- 4H-carborundum, N$_{\mathrm{i}}$ center, 4H polytype, charge -1: GGA-PBEsol (remark: from a small supercell, whose images affect the defect strongly) N self-force constant along the softest principal axis 5.3 eV/Å², middle eigenvalue of the on-site force-constant matrix of N 22.2 eV/Å², on-site force constant of N along the stiffest direction 58.4 eV/Å²